r²SCAN run on amorphous InGaZnO4 of low density (5.24 g/cm³), In atom (bonded to 5 O; 2.63 Å from the defect) at an O vacancy (charge +2; the missing O was bonded to 1 In and 2 Ga; nearest metals Ga at 1.9 Å, Ga at 2.0 Å, In at 2.6 Å, In at 3.0 Å and Zn at 3.5 Å) (remark: not checked against measurements; a learned potential made the glass; without the cell's charged background, about 0.2 eV higher per unit of positive charge; with the core hole its sign may differ) finished: In 1s binding energy shift in the initial-state approximation, relative to the In mean in the pristine film = 0.38 eV, initial-state chemical shift of the In 1s XPS binding energy from the same atom's defect-free value = 0.31 eV